First-principles data

Crystal & Case & Functional & Remark & Result \\
\hline
amorphous Ta₂O₅ surface with an OH density of 4.7 nm⁻² & bis(ethylcyclopentadienyl)ruthenium adsorbed on a full inhibitor layer of acetylacetone (enol) (bound by Hacac + OH* → C5H7O2* + H2O; 3.1 per nm²), 1.27 nm² cell & transition-state theory on optB88-vdW//r2SCAN+rVV10 & not checked against measurements; crowded by its periodic images; one patch of a glass that a learned potential made; the slab has a lower form; with estimated vibrations & Arrhenius activation energy of molecular desorption at 250 °C 1.07 eV; log10 of the first-order rate constant for molecular desorption in s⁻¹ at 150 °C 5.5; log10 of the first-order rate constant for molecular desorption in s⁻¹ at 250 °C 8.0; log10 of the first-order rate constant for molecular desorption in s⁻¹ at 350 °C 9.6 \\
OH-terminated a-MoO₃ (4.1 OH/nm²) as a model for molybdenum native oxide & tetrakis(dimethylamido)hafnium adsorbed on a full inhibitor layer of (dimethylamino)trimethylsilane (bound by SiMe3(NMe2) + H* → SiC3H9* + C2H7N; 2.7 per nm²), 1.46 nm² cell & transition-state theory on optB88-vdW//r2SCAN+rVV10 & not checked against measurements; one patch of a glass that a learned potential made; with estimated vibrations & Arrhenius activation energy of molecular desorption at 250 °C 0.96 eV; log10 of the first-order rate constant for molecular desorption in s⁻¹ at 150 °C 7.6; log10 of the first-order rate constant for molecular desorption in s⁻¹ at 250 °C 9.8; log10 of the first-order rate constant for molecular desorption in s⁻¹ at 350 °C 11.3 \\
clean Mo(110) & MoO2Cl2 adsorbed on a full inhibitor layer of (diethylamino)trimethylsilane (bound by SiMe3(NEt2) → C4H10N* + SiC3H9*; 1.3 per nm²), less one molecule per cell,, 1.54 nm² cell & transition-state theory on rev-vdW-DF2//r2SCAN+rVV10 & not checked against measurements; with estimated vibrations & Arrhenius activation energy of molecular desorption at 400 °C 4.22 eV; log10 of the first-order rate constant for molecular desorption in s⁻¹ at 250 °C -22.6; log10 of the first-order rate constant for molecular desorption in s⁻¹ at 400 °C -13.4; log10 of the first-order rate constant for molecular desorption in s⁻¹ at 550 °C -7.7 \\
amorphous Si₃N₄, surface groups: 4.3 NH₂/nm² + 4.3 NH/nm² & ethanethiol adsorbed, 1.16 nm² cell & transition-state theory on HSE06-D3(BJ)//r2SCAN+rVV10 & not checked against measurements; one patch of a glass that a learned potential made; the slab has a lower form & Arrhenius activation energy of molecular desorption at 250 °C 0.66 eV; log10 of the first-order rate constant for molecular desorption in s⁻¹ at 150 °C 8.6; log10 of the first-order rate constant for molecular desorption in s⁻¹ at 250 °C 10.1; log10 of the first-order rate constant for molecular desorption in s⁻¹ at 350 °C 11.2; log10 of the first-order rate constant for molecular desorption in s⁻¹ at 450 °C 11.9 \\
amorphous HfO₂ surface with an OH density of 6.7 nm⁻² & tetrakis(dimethylamido)hafnium adsorbed on a full inhibitor layer of butylamine (bound by BuNH2 + OH* → C4H10N* + H2O; 4.2 per nm²), less one molecule per cell,, 1.19 nm² cell & transition-state theory on HSE06-D3(BJ)//r2SCAN+rVV10 & not checked against measurements; one patch of a glass that a learned potential made; the adsorbed precursor has a lower state, perhaps behind a barrier; with estimated vibrations & Arrhenius activation energy of molecular desorption at 250 °C 0.79 eV; log10 of the first-order rate constant for molecular desorption in s⁻¹ at 150 °C 9.6; log10 of the first-order rate constant for molecular desorption in s⁻¹ at 250 °C 11.5; log10 of the first-order rate constant for molecular desorption in s⁻¹ at 350 °C 12.7 \\
amorphous SiO₂ surface with an OH density of 4.1 nm⁻² & tetrakis(tert-butoxo)hafnium adsorbed on a full inhibitor layer of (dimethylamino)trimethylsilane (bound by SiMe3(NMe2) + H* → SiC3H9* + C2H7N; 2.8 per nm²), less one molecule per cell,, 1.45 nm² cell & transition-state theory on ωB97M-V//r2SCAN+rVV10 & not checked against measurements; one patch of a glass that a learned potential made; the slab has a lower form; with estimated vibrations & Arrhenius activation energy of molecular desorption at 250 °C 1.03 eV; log10 of the first-order rate constant for molecular desorption in s⁻¹ at 150 °C 8.5; log10 of the first-order rate constant for molecular desorption in s⁻¹ at 250 °C 10.9; log10 of the first-order rate constant for molecular desorption in s⁻¹ at 350 °C 12.5 \\
clean TiC (100) facet & MoO2Cl2 adsorbed, 1.21 nm² cell & transition-state theory on rev-vdW-DF2//r2SCAN+rVV10 & not checked against measurements & Arrhenius activation energy of molecular desorption at 250 °C 3.16 eV; log10 of the first-order rate constant for molecular desorption in s⁻¹ at 150 °C -18.2; log10 of the first-order rate constant for molecular desorption in s⁻¹ at 250 °C -11.0; log10 of the first-order rate constant for molecular desorption in s⁻¹ at 350 °C -6.1; log10 of the first-order rate constant for molecular desorption in s⁻¹ at 450 °C -2.6 \\
clean TiN (100) facet & MoO2Cl2 adsorbed on a full inhibitor layer of pyrrole (bound by pyrrole → C4H4N* + ½ H2; 3.9 per nm²), 1.78 nm² cell & transition-state theory on optB88-vdW//r2SCAN+rVV10 & not checked against measurements; the inhibitors move aside, over an unknown barrier; with estimated vibrations & Arrhenius activation energy of molecular desorption at 400 °C 1.90 eV; log10 of the first-order rate constant for molecular desorption in s⁻¹ at 250 °C 0.8; log10 of the first-order rate constant for molecular desorption in s⁻¹ at 400 °C 4.9; log10 of the first-order rate constant for molecular desorption in s⁻¹ at 550 °C 7.5 \\
hydroxylated monoclinic ZrO₂(1̄11) facet bearing 4.5 bridging OH groups per square nanometer & MoO2Cl2 adsorbed on a full inhibitor layer of ethanol (bound by EtOH + OH* → C2H5O* + H2O; 4.5 per nm²), less one molecule per cell,, 1.33 nm² cell & transition-state theory on HSE06-D3(BJ)//r2SCAN+rVV10 & not checked against measurements; with estimated vibrations & Arrhenius activation energy of molecular desorption at 400 °C 2.26 eV; log10 of the first-order rate constant for molecular desorption in s⁻¹ at 250 °C -3.2; log10 of the first-order rate constant for molecular desorption in s⁻¹ at 400 °C 1.7; log10 of the first-order rate constant for molecular desorption in s⁻¹ at 550 °C 4.8 \\
clean Pt(111) & acetic acid adsorbed, 1.07 nm² cell & transition-state theory on r2SCAN+rVV10 & its electronic state is in doubt & Arrhenius activation energy of molecular desorption at 250 °C 0.80 eV; log10 of the prefactor of molecular desorption in s⁻¹ at 250 °C 16.5; log10 of the first-order rate constant for molecular desorption in s⁻¹ at 150 °C 6.9; log10 of the first-order rate constant for molecular desorption in s⁻¹ at 250 °C 8.8; log10 of the first-order rate constant for molecular desorption in s⁻¹ at 350 °C 10.0; log10 of the first-order rate constant for molecular desorption in s⁻¹ at 450 °C 10.9 \\
amorphous TiO₂ surface with an OH density of 4.1 nm⁻² & H2 adsorbed on a full inhibitor layer of butylphosphonic acid (bound by BuPO3H2 + OH* → PC4H10O3* + H2O; 3.4 per nm²), 1.46 nm² cell & transition-state theory on HSE06-D3(BJ)//r2SCAN+rVV10 & r2SCAN+rVV10 missed its lab check on layers' densities and losses; one patch of a glass that a learned potential made & Arrhenius activation energy of molecular desorption at 250 °C 0.02 eV; log10 of the first-order rate constant for molecular desorption in s⁻¹ at 150 °C 11.9; log10 of the first-order rate constant for molecular desorption in s⁻¹ at 250 °C 12.0; log10 of the first-order rate constant for molecular desorption in s⁻¹ at 350 °C 12.0; log10 of the first-order rate constant for molecular desorption in s⁻¹ at 450 °C 12.0 \\
clean W(110) & bis(ethylcyclopentadienyl)ruthenium adsorbed on a full inhibitor layer of aniline (bound by aniline → C6H6N* + ½ H2; 2.0 per nm²), 1.48 nm² cell & transition-state theory on rev-vdW-DF2//r2SCAN+rVV10 & not checked against measurements; with estimated vibrations & Arrhenius activation energy of molecular desorption at 250 °C 0.84 eV; log10 of the first-order rate constant for molecular desorption in s⁻¹ at 150 °C 8.2; log10 of the first-order rate constant for molecular desorption in s⁻¹ at 250 °C 10.2; log10 of the first-order rate constant for molecular desorption in s⁻¹ at 350 °C 11.4 \\